First-principles data

Task: estimate the transition-state theory on optB88-vdW//r2SCAN+rVV10 (no better than guessing on published processes) result for the initial uptake of tetrakis(dimethylamido)hafnium after the inhibitor iodoethane (100 Pa; a full layer wherever it stays) on bare W(110) versus amorphous Si$_3$N$_4$ with 4.3 NH$_2$ and 4.3 NH per nm² (precursor partial pressure 10 Pa) (remark: r2SCAN+rVV10 missed its lab check on sticking probabilities; first steps on ideal surfaces, not a film's selectivity; one patch of a glass that a learned potential made; the limits are for a further step that takes 1 s or no time; the slab has a lower form; this approach missed its lab check on selectivity; uptake on W(110) may be too high).
Answer: log10 uptake-rate ratio, W(110) over Si$_3$N$_4$, at 150 °C (lower bound) -12.0 and upper bound on log10 of the uptake-rate ratio, W(110) to Si$_3$N$_4$, at 150 °C -10.7